{"formula": "In-Ga-O in the amorphous phase (In:Ga at. ratio 1:1)", "case": "In atom (bonded to 6 O and 1 H; to 5 O without the defect; 2.15 Å from the defect) at interstitial H (charge -1; as H on metal; nearest metals In at 1.8 Å, In at 2.1 Å, Ga at 2.7 Å, In at 3.2 Å and Ga at 3.4 Å)", "xc": "r²SCAN", "remark": "not checked against measurements; a learned potential made the glass; usually not the lowest form at this charge; includes a lasting rearrangement of the glass; without the cell's charged background, about 0.2 eV higher per unit of positive charge; with the core hole its sign may differ", "In 1s binding energy shift in the initial-state approximation, relative to the In mean in the pristine film [eV]": 0.11, "In 1s binding energy shift without final-state effects, relative to the same atom in the absence of the defect [eV]": -0.09}
{"formula": "isolated Mg adatom on Rh(111)", "xc": "r²SCAN+rVV10", "remark": "this method missed its lab check on metal adatoms; the slab's magnetism may be an artefact", "adsorption energy relative to the free atom (negative = bound) [eV]": -2.827}